Computed values

Task: estimate the r²SCAN result for an O atom (bonded to 2 In and 2 Zn; 2.60 Å from the defect) at an O vacancy holding two H (charge 0; as two H on metals; the missing O was bonded to 4 In; nearest metals In at 2.3 Å, In at 2.6 Å, In at 2.6 Å, In at 2.8 Å and Zn at 3.0 Å) in amorphous In-Zn mixed oxide with a molar In-to-Zn ratio of 1:2 (remark: such values missed their lab check; a learned potential made the glass; the sign means little, as η is near 1).
Answer: quadrupole coupling C_Q of ¹⁷O -2.62 MHz and field-gradient asymmetry η 0.97

Task: estimate the rev-vdW-DF2 result for the surface reaction Pt(CH$_3$)(ads) + H(ads) → Pt(ads) + CH$_4$(ads) on Si-terminated PtSi(011) (b < a < c setting) (remark: this method missed its lab check; the saddle is only one stage's, and another may be higher; DFT didn't follow the whole path).
Answer: activation barrier from the separately adsorbed reactants 0.85 eV